| compound | symmetry | case | functional | remark | result |
|---|---|---|---|---|---|
| AlGa2In2As5 | R3m, no. 160 | biaxial ε∥ = +3%, (0001) plane | DFT (PBEsol) | - | ΔE vs. the undeformed cell 17.17 meV atom⁻¹; avg. in-plane stress (+ = tension) 3.558 GPa |
| Zn4SSe2Te | P3m1, no. 156 | +2.4% biaxial strain in (0001), no Poisson relaxation | Stillinger-Weber (force field) | - | ΔE vs. the undeformed cell 17.65 meV atom⁻¹; avg. in-plane stress (+ = tension) 4.669 GPa |
| V2ZrHfSi2Ge2 | Pmm2, no. 25 | -2.25% uniaxial strain parallel to [001] | PET-OMAD-S (machine-learned potential) | - | ΔE vs. the undeformed cell 2.788 meV atom⁻¹; uniaxial normal stress (compression negative) -2.607 GPa |
| Ge5Si | P3m1, no. 156 | biaxial ε∥ = +1%, (0001) plane | Tersoff (force field) | - | ΔE vs. the undeformed cell 2.555 meV atom⁻¹; avg. in-plane stress (+ = tension) 1.824 GPa |
| BaCaTi2O6 | Imm2 | -2% uniaxial strain along [100] | SevenNet-0 (machine-learned potential) | - | ΔE vs. the undeformed cell 3.081 meV atom⁻¹; uniaxial normal stress (compression negative) -3.927 GPa |
| TiHfN2 | P-6m2, no. 187 | biaxial ε∥ = -1%, (10-10) plane | DFT (PBEsol) | doubtful | ΔE vs. the undeformed cell 4.330 meV atom⁻¹ |
| Al2GaInO6 | Cm, no. 8 | -3% uniaxial strain parallel to [100] | DFT (PBEsol) | - | ΔE vs. the undeformed cell 4.454 meV atom⁻¹; uniaxial normal stress (compression negative) -3.935 GPa |
| MgTiCo6C2 | P4/mmm | +2% uniaxial strain along [100] | MACE-MPA-0 (machine-learned potential) | - | ΔE vs. the undeformed cell 3.819 meV atom⁻¹; uniaxial normal stress (compression negative) 5.707 GPa |
| WTi2VO8 | C2/m | -0.5% biaxial strain in the (010) plane | PET-OMat-S (machine-learned potential) | - | ΔE vs. the undeformed cell 0.488 meV atom⁻¹; avg. in-plane stress (+ = tension) -1.482 GPa |
| B2 ruthenium aluminide | - | +2% biaxial strain in (001), no Poisson relaxation | MACE-MPA-0 (machine-learned potential) | - | ΔE vs. the undeformed cell 14.72 meV atom⁻¹; avg. in-plane stress (+ = tension) 8.200 GPa |
| wurtzite aluminum antimonide | - | biaxial ε∥ = +1.2%, (0001) plane | MACE-MPA-0 (machine-learned potential) | - | ΔE vs. the undeformed cell 2.734 meV atom⁻¹; avg. in-plane stress (+ = tension) 1.199 GPa |
| Sn3Ge5 | Pm, no. 6 | under +4.5% shear between [100] and [010] | GFN1-xTB (tight binding) | - | ΔE vs. the undeformed cell 4.076 meV atom⁻¹; stress in shear 1.111 GPa |